Simulation summary

Calculations on gaseous FeCl(CO)3 (name: tricarbonylchloroiron) with ωB97X-D3(BJ) (remark: a ground state's spin is unsure) yield a maximum bond angle θ(C-Fe-Cl) of 180 degrees.